First-principles data

1. PbSnH2Cl8 (C2/m): r2SCAN+rVV10 formation enthalpy -1.1 eV atom⁻¹
2. orthorhombic BaSrIr2 intermetallic (Amm2): r2SCAN meta-GGA formation enthalpy -0.3 eV atom⁻¹
3. V2CoGa (Immm): r2SCAN meta-GGA formation enthalpy -0.2 eV atom⁻¹
4. tetragonal dysprosium platinum germanide (DyPt2Ge2) (I4/mmm): r2SCAN meta-GGA formation enthalpy -0.9 eV atom⁻¹
5. C10H4N2S6 (P-1): r2SCAN+rVV10 formation enthalpy 0.3 eV atom⁻¹
6. triclinic C8H7NO4S (P-1): r2SCAN+rVV10 formation enthalpy -0.3 eV atom⁻¹
7. monoclinic F5 Mg1 Sb1 (P2_1/c): r2SCAN meta-GGA formation enthalpy -3.0 eV atom⁻¹
8. hexagonal Ho5Ir3 intermetallic (P6_3/mcm): r2SCAN meta-GGA formation enthalpy -0.9 eV atom⁻¹
9. tetragonal Rh4IrAl5 intermetallic (P4/mmm): r2SCAN meta-GGA formation enthalpy -1.1 eV atom⁻¹
10. Np2PuF11 (Ibam): r2SCAN+U formation enthalpy -4.0 eV atom⁻¹
11. tetragonal thallium uranium fluoride (Tl3UF8) (I4/mmm): r2SCAN+U formation enthalpy -2.9 eV atom⁻¹
12. orthorhombic metaarsenous acid (Pna2_1): r2SCAN+rVV10 formation enthalpy -1.2 eV atom⁻¹
13. orthorhombic NH4CoPO4·H2O (Pmn2_1): r2SCAN+U+rVV10 formation enthalpy -1.3 eV atom⁻¹
14. rhombohedral Sc4Ir2Ag intermetallic (R-3m): r2SCAN meta-GGA formation enthalpy -0.8 eV atom⁻¹
15. monoclinic yttrium rhodium oxide (Y6Rh2O) (P2_1/c): r2SCAN meta-GGA formation enthalpy -1.1 eV atom⁻¹
16. monoclinic bismuth magnesium titanium oxide (BiMgTiO5) (P2_1/c): r2SCAN meta-GGA formation enthalpy -2.3 eV atom⁻¹
17. AgCrZrS4 (P2): r2SCAN meta-GGA formation enthalpy -1.2 eV atom⁻¹
18. Ta2WRh9 (P4/mmm): r2SCAN meta-GGA formation enthalpy -0.5 eV atom⁻¹
19. monoclinic Pd13Ga5 intermetallic (C2/m): r2SCAN meta-GGA formation enthalpy -0.6 eV atom⁻¹
20. Sc3SbPO (P21/m): r2SCAN meta-GGA formation enthalpy -1.9 eV atom⁻¹
21. Mg3Ag8 (C2/m): r2SCAN meta-GGA formation enthalpy -0.1 eV atom⁻¹
22. orthorhombic Cl2 La1 Rb1 Te1 (Cmcm): r2SCAN+rVV10 formation enthalpy -2.3 eV atom⁻¹
23. CaMnB2O5 (P21/c): r2SCAN+U formation enthalpy -2.8 eV atom⁻¹
24. tetragonal calcium indium germanide (Ca4In3Ge) (P4/mmm): r2SCAN meta-GGA formation enthalpy -0.6 eV atom⁻¹
25. orthorhombic Cu5ZnAl intermetallic (Cmcm): r2SCAN meta-GGA formation enthalpy -0.1 eV atom⁻¹
26. monoclinic calcium gadolinium ruthenium oxide (Ca2GdRuO6) (Pc): r2SCAN meta-GGA formation enthalpy -2.7 eV atom⁻¹
27. triclinic Br6 Fe2 H1 (P-1): r2SCAN+U+rVV10 formation enthalpy -0.5 eV atom⁻¹
28. triclinic yttrium oxide (YO2) (P-1): r2SCAN meta-GGA formation enthalpy -3.2 eV atom⁻¹
29. BaAu2Zn2 (P4/nmm): r2SCAN meta-GGA formation enthalpy -0.5 eV atom⁻¹
30. Sr3Pb(CO3)4 (R32): r2SCAN meta-GGA formation enthalpy -2.2 eV atom⁻¹
31. Fe5O3F7 (C2): r2SCAN+U formation enthalpy -2.3 eV atom⁻¹
32. monoclinic Ag2Au5 intermetallic (C2/c): r2SCAN meta-GGA formation enthalpy -0.1 eV atom⁻¹